| Compound | Space group | Case | Method | Remark | Result |
|---|---|---|---|---|---|
| amorphous phase of In-Ga-Zn-O with 1:3:6 cation stoichiometry | - | In atom (bonded to 5 O; 3.14 Å from the defect) at an O vacancy holding two H (charge +2; as one H on metal and a hydroxyl; the missing O was bonded to 3 In and 1 Zn; nearest metals In at 2.2 Å, In at 2.4 Å, Zn at 2.5 Å, In at 3.1 Å and In at 3.2 Å) | DFT (r2SCAN) | such values missed their lab check, which had only other elements; a learned potential made the glass | ¹¹⁵In nuclear quadrupole coupling constant (C_Q) -188 MHz; asymmetry parameter of the nuclear quadrupole interaction 0.65 |
| wurtzite AlN with Ca on 8.33% of the cation sites and Zr on 8.33% of the cation sites | - | (0001) film at +3% biaxial strain, one quasi-random Al40Ca4Zr4N48 cell, lowest unconstrained path found for polarization reversal in 48 formula units | DFT-PBEsol | not checked against measurements | transition-state energy for polarization switching, relative to the initial polar state 55.7 meV per formula unit |
| β-Si3N4(0001) with 6.0 NH2 and 6.0 NH per nm² | - | loss peak (mostly the antisymmetric N-H stretch of weakly hydrogen-bonded NH2 bonded to Si) in the infrared difference spectrum (after less before, reacting groups only, field normal to the surface, 20 cm-1 line width) of the step N-H* + Si(nPr)(OMe)3 → N-Si(nPr)(OMe)2* + MeOH, 1.5 nm² cell | r2SCAN+rVV10 | not checked against measurements; the product may have lower forms | IIR lost per cell (one line of equal height) 6.5 km/mol |
| amorphous Ga-Zn-O with Ga:Zn = 1:2 | - | O atom (bonded to 4 Zn at 1.91 to 2.08 Å), no defects, quench #4 | LAK on r2SCAN geometries | such values missed their lab check; a learned potential made the glass | ¹⁷O quadrupole coupling C_Q (eQV_zz/h) -2.29 MHz |
| amorphous Ga-Zn-O with Ga:Zn = 1:1 | - | Ga atom (bonded to 4 O; 3.02 Å from the defect) at interstitial H (charge +1; as a hydroxyl; nearest metals Ga at 2.4 Å, Zn at 2.4 Å, Ga at 3.0 Å, Zn at 3.1 Å and Zn at 3.5 Å) | DFT (r2SCAN) | such values missed their lab check; a learned potential made the glass; the sign means little, as η is near 1 | ⁷¹Ga QCC (C_Q) -12.0 MHz; asymmetry parameter of the nuclear quadrupole interaction 0.94 |
| monoclinic ZrO2 | P21/c | Fe on Zr's site, net spin 4 μB at charge 0 and 5 μB at charge -1 | DFT (r2SCAN) | the spin is unsure; from an extrapolated curve; such barriers missed their lab check, and real ones can be far lower | height of the crossing point above the initial-state minimum in the configuration coordinate diagram, electron capture at q = 0 1.02 eV; Marcus barrier height for electron trapping at the defect with charge 0 1.49 eV |
| uncovered, distorted (100) face of TaN in its cubic phase | - | surface Ta atom (bonded to 5 N, and to I of the adsorbate; 0.6 Å below the adsorbate-free surface's top heavy atom; one of 4 alike) beside reacted SiI4 (split into I2Si (on Ta) and 2 × I (on Ta)), adsorbed at an areal density of 0.65/nm² | RPBE ΔSCF on r2SCAN+rVV10 geometries | its lab check passed, but had no case like this; the thin slab distorts; the surface is metastable, as it has a lower form; the slab is probably too thin, so it may be 0.4 eV off; other products may be lower | EB(Ta 4f7/2) − EB(substrate Ta 4f7/2) -0.11 eV |
| interstitial Ti in a-SiOₓ with stoichiometry parameter x = 1.5 | - | q = +2 e, Fermi level in mid-gap, arithmetic mean over the global-minimum sites of the cells | HSE06 on r2SCAN geometries | not checked against measurements; the glass is a bond-switching model; the glass settled further in some cells | dissolution energy with respect to a free Ti atom -1.89 eV |
| clean tantalum (110) surface | - | ordered monolayer of the amine C18H39N (R-NH2 → RNH2*, R = octadecyl), 3.72 molecules/nm², 2 per cell | rev-vdW-DF2 | not checked against measurements | ΔE_rxn per molecule (vs uncoated surface + gas, negative if favourable) -2.53 eV; reaction energy per unit area relative to the uncoated surface and gas-phase molecules (negative = favorable) -9.4 eV/nm²; bare-substrate work function 5.05 eV |
| Ru(C6H6)(tmm) adsorbed on Ru(0001) precovered with 7.5 CO per nm² | - | 1.59 nm² cell, tmm: trimethylenemethane | rev-vdW-DF2 | - | nearest-neighbour C_ads–Ru_surf distance 2.31 angstrom; largest Ru-C bond length inside the adsorbate 2.31 angstrom; r_max(C–C), adsorbate-internal bonds 1.47 angstrom |
| Si0.5Ge0.5(100) with OH on the Si atom and H on the Ge atom of every dimer, alternating sides along the row | - | band of the antisymmetric deformation of CH3 bonded to N (12 modes per cell) at the reacting site after the step O-H* + Hf(NMe2)4 → O-Hf(NMe2)3* + HNMe2, cell area 1.2 nm² | rev-vdW-DF2 | not checked against measurements; one random arrangement of the alloy; the product may have lower forms | IIR per cell (E ⊥ surface) 23 km/mol |
| oxidative attack of H2O2 on the Si–Ge bond of the SiH2(GeH3)–GeH3 cluster model of SiGe in water | - | 4 additional explicit water molecules, 1 M etchant, stepwise oxidation, alternative to the lowest pathway found | r2SCAN-D4/SMD//B3LYP-D4 | this method missed its lab check; ωB97M-V's barriers for Ge and SiGe are far above those from measured etch rates | activation free energy at 25 °C (largest rise from the reactants or any earlier minimum) 91.9 kJ mol⁻¹ |
| bare amorphous Al2O3 | - | one impact of a neutral 25 eV Ar atom, impinging along the normal 0.1 Å from the top atom (O), path 0.10 Å from O at the top and 1.49 Å from Al sunk 0.5 Å below the top, 0 K substrate, depth positive below the host's top atom, negative above | r2SCAN molecular dynamics | one trajectory, not a mean; a learned potential made the glass | nearest-neighbor distance of the projectile at t = 62.6 fs 2.59 angstrom; nearest-neighbor distance of the projectile at t = 103.8 fs 2.75 angstrom; nearest-neighbor distance of the projectile at t = 146.3 fs 2.95 angstrom; nearest-neighbor distance of the projectile at t = 186.8 fs 2.97 angstrom; nearest-neighbor distance of the projectile at t = 261.4 fs 2.98 angstrom; nearest-neighbor distance of the projectile at t = 297.4 fs 3.48 angstrom |
| Al,F-codoped monoclinic Hf0.5Zr0.5O2 (P21/c) with Al on 6.25% of cation sites and F on 3.12% of anion sites | - | zero external stress, random alloy modelled by one Hf15Zr15Al2O62F2 SQS | DFT (LDA) | not checked against measurements | ΔE vs. Pca2_1 -43.6 meV per formula unit |
| oxygen vacancy near the interface between HfO2 and Ga-terminated GaAs(001) | - | 3.5 Å into the amorphous HfO2 from interface 2, the lower cation-terminated (001) face of GaAs against HfO2, at a site bonded to 2 Hf | hybrid DFT (HSE06) | one site in one model; one charge is only metastable; this method missed its lab check; includes rebonding | Franck–Condon (vertical) charge transition level, 0 → +1, above the GaAs valence band edge 0.77 eV; reorganisation energy released in charge state +1 after vertical charge transition from 0 1.25 eV; mass-weighted distortion ΔQ (+1/0) 7.2 amu^½ Å |
| C2 adsorbed on Si-terminated NbSi2(10-12) precovered with 11.7 Si per nm² | - | 1.53 nm² cell | rev-vdW-DF2 | the surface itself rearranges; the layer rearranges into a lower form than its reference | nearest-neighbour C_ads–Si_surf distance 1.84 angstrom; nearest-neighbour C_ads–Nb_surf distance 2.55 angstrom; r(C–C) within the adsorbate 1.41 angstrom |
| wet-etch step in which H2O2 cleaves the In-N bond of In(OH)2(H2O)-NHIn(OH)2(H2O), a cluster representing InN, in water without breaking its own O-O bond | - | extra explicit waters: 3, etchant: 1 M, path: new group binds to the metal first | PBE0-D3(BJ)/SMD//B3LYP-D4 | this method missed its lab check; the change with temperature is unreliable; the metal has fewer neighbors than in many solids, so may react far more easily than its film; the metal may hold too few waters; ωB97M-V's barriers on metals are below measured ones; forms with a further bridge, which can be much lower, were left out | log10 of the Eyring rate constant per bond (s⁻¹) at 80 °C and 1 M etchant 4.3 |
| molecular O2 trapped interstitially in an amorphous In/Ga/Zn oxide, In:Ga:Zn = 1:1:2 | - | - | HSE06 (relaxed in HSE06) | a learned potential made the glass; not checked against measurements; it may sooner change its charge at most sites; a lower hop is often missed; one hop doesn't show how mobile it is; the sites that gave a value needn't be typical | standard deviation of the lowest single-hop O2 migration barrier over void-adjacent sites in charge state 0 0.47 eV |
| tungsten disilicide | I4/mmm, tetragonal | F_i diffusion | r2SCAN+rVV10 on rescaled r2SCAN geometries | not checked against measurements | migration barrier for 3D diffusion without ZPE correction 0.63 eV; 3D diffusion barrier with r2SCAN zero-point correction 0.62 eV |
| surface reaction Si2Cl6(a) → SiCl2SiCl3(a) + Cl(a) on the Si termination of CoSi2(111) in the presence of 16.1 preadsorbed Si atoms per nm² | - | surface cell area 1.12 nm² | harmonic transition-state theory on optB88-vdW//rev-vdW-DF2 | the same calculation in rev-vdW-DF2 missed its lab check on clean surfaces' barriers; may be too fast, as any rise to the separated fragments isn't counted | log₁₀ of the forward rate constant kf (s⁻¹) at 200 °C 4.3; log₁₀ of the forward rate constant kf (s⁻¹) at 300 °C 5.7; log₁₀ of the forward rate constant kf (s⁻¹) at 400 °C 6.6; log10 of the reactive sticking coefficient at 300 °C -6.3 |
| beta-Ga2O3 | C2/m | Al on Ga's site next to Li on Ga's site, charge 0, spin 1, on the Ga site with 4 O at a mean 1.84 Å and the Ga site with 6 O at a mean 2.00 Å, about C1 symmetry, nucleus: Li with 4 O at 1.84 to 1.98 Å, part of the defect, 1.96 Å from the atom with the most spin | DD-PBE0 on HSE06 geometries | - | ⁷Li isotropic hyperfine coupling constant -3.11 MHz; dipolar HFCC A_dip of ⁷Li (A∥ = A_iso + 2A_dip) -1.18 MHz; e²qQ/h for ⁷Li 0.28 MHz; atomic spin population (Voronoi partitioning) -0.008 electrons |
| aqueous Si-N bond cleavage of Si(NH2)2-NH in the Si(NH2)2NH(SiH2NH)3 ring (silicon nitride cluster model) by HF with H3O⁺ | - | associative route in 1 M pre-associated etchant with 3 extra explicit solvent waters | LC-ωPBE-D3(BJ)/SMD//B3LYP-D4 | this method missed its lab check | Gibbs free energy of the third intermediate (adduct) relative to the separated reactants at 25 °C -86.3 kJ mol⁻¹; ΔG(TS4) vs. separated reactants (Si-F formation, 25 °C) -46.0 kJ mol⁻¹; Gibbs free energy of the fourth intermediate (adduct) relative to the separated reactants at 25 °C -131.1 kJ mol⁻¹; ΔG of TS5 (Si–N cleavage) vs. separated reactants at 25 °C -79.7 kJ mol⁻¹; ΔG of the product complex vs. separated reactants (25 °C) -140.5 kJ mol⁻¹ |
| Ge (Fd-3m) with Zn on 1.56% of the Ge sites (6.8×10²⁰ cm⁻³) | - | periodic array of neutral dopants, at the undoped r2SCAN lattice, no spin-orbit coupling, conduction band edge taken at L | TASK on r2SCAN geometries | not checked against measurements | shift of the lowest VBM sublevel (doped − undoped) -0.885 eV; SW of the lowest VBM sublevel 8 %; doping-induced shift of the second-lowest sublevel of the split valence band edge 0.219 eV; spectral weight carried by the second-lowest component of the split valence band maximum 91 % |
| reaction Zr(CH3CH(CH2)CH3)I3* → Zr(CH3C(CH2)CH3)I3* + H* on Al-terminated D023-ZrAl3(110) | - | - | harmonic transition-state theory on r2SCAN+rVV10//rev-vdW-DF2 | the same calculation in rev-vdW-DF2 missed its lab check on barriers; the barrier may be too low, as DFT didn't follow the whole path | log₁₀ of the forward rate constant kf (s⁻¹) at 200 °C 8.5; log₁₀ of the forward rate constant kf (s⁻¹) at 300 °C 9.3; log₁₀ of the forward rate constant kf (s⁻¹) at 400 °C 9.8; base-10 logarithm of the per-site reverse rate constant in s⁻¹ at 300 °C and unit coverages 8.8 |